Simulation summary

* Mg(HSeO3)2 in P21/c: DFT-HSE06 electronic part of the relative permittivity (εel) 2.83, refractive index n 1.68, birefringence magnitude 0.075, sub-bandgap reflectance 0.065, clamped-ion polarisability 12.0 Å³ per formula unit